First-principles data

crystal, system, method, remark, "height along the surface normal, measured from the adsorbate-free slab's topmost heavy atom [Å]"
surface-hydroxylated m-HfO2(-111) (2.3 OH_t and 2.3 OH_br per nm²), "Cl atom (in Cl5W; bonded to W; Cl-W 2.32 Å; one of 2 alike) of reacted WCl6 (split into Cl5W (on Hf and O) and Cl (on Hf)), θ = 0.76 nm⁻²", r2SCAN+rVV10, other products may be lower, 3.9
pristine p(2×2)-reconstructed Ge(100) with buckled dimers, "N atom (in C8H24N4Ta; bonded to 2 C and Ta; N-C 1.45 to 1.46 Å, N-Ta 1.97 Å) of reacted Ta(NMe2)5 (split into C8H24N4Ta (on Ge) and C2H6N (on Ge)), θ = 0.78 nm⁻²", r2SCAN+rVV10, other products may be lower, 2.8